{"compound": "TiVPd4", "space_group": "#12", "method": "HSE06", "remark": "doubtful: it includes the strain energy of another functional's geometry", "energy of mixing from VPd2 and TiPd2 in the Immm structure [meV/atom]": 28.67}